Calculated properties

trigonal ordered Mg0.5Zn0.5Se (P3m1) by PET-MAD-S 1.6 (machine-learned potential) -> G_H 21.55 GPa, modulus of elasticity (Hill average) 56.88 GPa, elastic modulus C11 83.06 GPa, elastic modulus C12 38.87 GPa, elastic modulus C13 33.31 GPa, elastic modulus C33 97.23 GPa